Calculated properties

Calculations on TiTaWAl [F-43m, no. 216] with DFT-LDA yield a Poisson's ratio (Hill) of 0.364, an isotropic aggregate V_P of 4.909 km s⁻¹, a transverse acoustic velocity v_T in polycrystalline form of 2.272 km s⁻¹ and a Debye characteristic temperature from elastic data of 304.5 K.
With WC, we obtain for KScSSe [P3m1, no. 156] a V/N of 26.2 Å3/atom.